DFT results

Calculations on Au8 Mg1 Zn2 (C2/m, No. 12) (on the lattice of Au8Zn2Ga) with PBEsol yield a mean bond length between the Mg site and its 12 nearest neighbours of 2.874 Å.